Dy3Al4 (P-4m2) by r2SCAN, for the best-conducting or the mean polarisation (remark: above a zero of ε1 at 0.90 eV that is too damped to count) -> lowest plasmon energy (best-conducting or mean polarization) 13.33 eV
Zr4TaC4 (I4/m), wavelength: 633, thickness: 10 by PBEsol, for the best-conducting or the mean polarisation (remark: above a zero of ε1 at 1.11 eV that is too damped to count) -> lowest plasmon energy (best-conducting or mean polarization) 19.61 eV
U2Co3Si (P63/mmc) by r2SCAN, for the best-conducting or the mean polarisation (remark: above a zero of ε1 at 0.72 eV that is too damped to count) -> lowest plasmon energy (best-conducting or mean polarization) 17.78 eV
Ca8MnFe2N8 (C2/m) by r2SCAN, for the best-conducting or the mean polarisation (remark: above a zero of ε1 at 0.51 eV that is too damped to count) -> lowest plasmon energy (best-conducting or mean polarization) 11.08 eV
Hf3Ni2Si3 (Cmcm) by r2SCAN, for the best-conducting or the mean polarisation (remark: above a zero of ε1 at 0.92 eV that is too damped to count) -> lowest plasmon energy (best-conducting or mean polarization) 19.64 eV
Pt2SnBi3 (R-3) by r2SCAN+rVV10, for the best-conducting or the mean polarisation (remark: above a zero of ε1 at 0.89 eV that is too damped to count) -> lowest plasmon energy (best-conducting or mean polarization) 14.49 eV
Pd5SnSe2 (I4/mmm) by r2SCAN+rVV10, for the best-conducting or the mean polarisation (remark: above a zero of ε1 at 0.54 eV that is too damped to count) -> lowest plasmon energy (best-conducting or mean polarization) 15.03 eV
ZrTa5C6 (C2/m) by r2SCAN, for the best-conducting or the mean polarisation (remark: above a zero of ε1 at 2.48 eV that is too damped to count) -> lowest plasmon energy (best-conducting or mean polarization) 23.37 eV
In4SbTe3 (Pm-3m) by r2SCAN+rVV10, for the best-conducting or the mean polarisation (remark: above a zero of ε1 at 1.38 eV that is too damped to count) -> lowest plasmon energy (best-conducting or mean polarization) 14.08 eV
Ti3Si2 (P4/mbm) by r2SCAN, for the best-conducting or the mean polarisation (remark: above a zero of ε1 at 0.94 eV that is too damped to count) -> lowest plasmon energy (best-conducting or mean polarization) 18.52 eV
La3Hg13 (Amm2) by r2SCAN, for the best-conducting or the mean polarisation -> lowest plasmon energy (best-conducting or mean polarization) 10.57 eV
Ho4GaSe3 (Pm-3m) by r2SCAN+rVV10, for the best-conducting or the mean polarisation (remark: above a zero of ε1 at 0.71 eV that is too damped to count) -> lowest plasmon energy (best-conducting or mean polarization) 15.80 eV